amorphous SiO2 with a surface OH density of 4.1 nm⁻², band of the bend of OH bonded to Si (the higher in wavenumber of 2 such; one mode per cell) at the reacting site before the step O-H* + O-Ru(EtCp)* → (O)2Ru* + EtCpH (earlier: Ru(EtCp)(dmpd) binds at O-H and loses dmpd as Hdmpd; dmpd = 2,4-dimethylpentadienyl), 1.5 nm² cell / r2SCAN+rVV10 (remark: such values missed their lab check in r2SCAN+rVV10; one small patch, and a learned potential made the glass) / ω_harm 1171 1/cm / ω_harm (D in place of H) 852 1/cm
Si(100)-(2×1), with one NH2 and one H on each dimer, and every NH2 on the same side of the row, band of the wag of NH2 bonded to Si (3 modes per cell) at the reacting site before the step N-H* + SiMe3(NMe2) → N-SiMe3* + HNMe2, 1.2 nm² cell / PBEsol / intensity-weighted harmonic frequency ΣI_iω_i/ΣI_i 523 1/cm